lithium thulium sulfide (Li3TmS3) in R-3, No. 148
functional: hybrid DFT (HSE06)
remark: 4f levels left out
calculated least direct gap: 4.47 eV

radium calcium chromium fluoride (RaCaCrF7) in P21/c, No. 14
functional: r2SCAN+U
calculated least direct gap: 4.03 eV
calculated band gap with spin-orbit coupling: 4.02 eV